According to one-shot HSE06 on r2SCAN+rVV10 orbitals and geometries, an unsupported (110) nanosheet comprising 8 cationic layers of m-HfO2 (P21/c) (F substituted for O at 2 F per O, 3 O replaced per 38 Å² on each face) (remark: not checked against measurements; the k-mesh can miss a band edge) has an E_vac − E_VBM averaged over both surfaces of 10.73 eV, an EA (average of both surfaces) of 4.71 eV and a calculated VBM–CBM gap (counting any surface states) of 6.03 eV.
At the one-shot HSE06 on r2SCAN+rVV10 orbitals and geometries level, a freestanding ZrO2 membrane with (010) faces and 3 cation layers, derived from the polar oIII polymorph (Pca2_1) (polar axis [001], no adsorbates) (remark: this method missed its lab check; it may have no barrier to the lower form; only metastable; the k-mesh can miss a band edge) shows an ionization energy from the bulk VBM at the surface with the higher vacuum level of 8.54 eV and a bulk-referenced IP of the surface with the lower vacuum energy of 8.22 eV.
According to r2SCAN+rVV10, a free-standing (110) slab of tetragonal (P42/nmc) Hf0.5Zr0.5O2 with 6 cation layers (Miller indices referred to a 3.6 × 3.6 × 5.2 Å cell, alternating Hf and Zr planes, 1 H2O adsorbed per 26 Å² cell on each surface) (remark: not checked against measurements; it may have no barrier to the lower form; sensitive to the arrangement of H; only metastable; the k-mesh can miss a band edge) has an E_vac − E_VBM averaged over both surfaces of 6.77 eV, an EA (average of both surfaces) of 2.60 eV and a calculated VBM–CBM gap (counting any surface states) of 4.16 eV.